S in the Σ11 (332) symmetric grain boundary with a [1-10] tilt axis in bcc Mo, 1.07 solute atoms per nm² / r²SCAN (remark: this method missed its lab check) / segregation energy from its most stable site in bulk Mo (negative if bound) (most stable site): -2.26 eV